Simulation summary

Compound; Case; Theory; Remark; Result
a Si vacancy near the interface of SiO2 on Si(111); 8.0 Å into the Si from interface 1, at a site bonded to 4 Si; HISS; "one site in one model; the same calculation in HSE06 missed its lab check"; "+1/0 trap level above the silicon valence band edge 0.31 eV; 0/-2 trap level above the silicon valence band edge 1.12 eV"
Si vacancy decorated with 3 H atoms near the interface of HfSiO4 on Si(001); 3.1 Å into the Si from interface 1, the upper (001) face of Si against HfSiO4; HSE; "one site in one model; this method missed its lab check"; "+1/0 trap level above the silicon valence band edge 0.26 eV; 0/-1 trap level above the silicon valence band edge 0.95 eV"